Simulation summary

According to r2SCAN meta-GGA, the complex formed by B replacing Si and P replacing Si in low quartz (O2Si) (total magnetization (μB): 1 for q = +1, 0 for q = 0, metastable minimum for q = 0) (remark: from an extrapolated curve; such values missed their lab check) has a lattice relaxation energy in charge state +1, starting from the relaxed structure of charge state 0 of 0.73 eV and an electron–phonon coupling strength (Huang–Rhys factor) in charge state +1, from the geometry of charge state 0 of 14.

According to HSE06 ΔSCF on r²SCAN+rVV10 geometries, a surface Hf atom (bonded to 6 O and H; 1.6 Å below the adsorbate-free surface's top heavy atom) beside the adsorbed product of the step O-SiH2(NEt2)* + H2O → O-SiH2(OH)* + HNEt2 (earlier: SiH2(NEt2)2 binds at O-H and loses NEt2 as HNEt2) on surface-hydroxylated m-HfO2(-111) (2.3 OH_t and 2.3 OH_br per nm²) (θ = 0.76 nm⁻²) (remark: its lab check passed, but had no case like this; the product may have lower forms; less sure for a transition metal in a compound) has a ΔBE(Hf 4f7/2) vs. the substrate peak of 0.03 eV.